First-principles data

Q: What does HSE06 ΔSCF on r²SCAN geometries give for sulfur incorporated on the nitrogen sublattice paired with magnesium incorporated on the aluminum sublattice (S_N–Mg_Al) in Al1 N1 (charge 0, atom: Al with 3 N at 1.85 to 1.87 Å and 1 S at 2.19 Å, 2.2 Å from the defect) (remark: such values missed their lab check, which had only other elements)?
A: The Al 2p core-level binding energy shift from the defect-free crystal is 0.21 eV.